Calculated properties

Q: What does r2SCAN with spin–orbit coupling give for hafnium trisulfide (space group No. 11)?
A: The intrinsic thermopower at 900 K is -327 uV/K.

Q: What does HSE06 with spin–orbit coupling give for ordered Cd0.5Zn0.5Te (space group No. 115)?
A: The intrinsic thermopower at 900 K is -547 uV/K.